DFT results

- In4AsP3 (P-43m), interstitial W, an ordered alloy: r²SCAN+rVV10 (remark: this charge state isn't settled) tungsten Bader net charge at a total defect charge of +4 0.95 e, tungsten Bader net charge at a total defect charge of +2 0.69 e, tungsten Bader net charge at a total defect charge of +1 0.51 e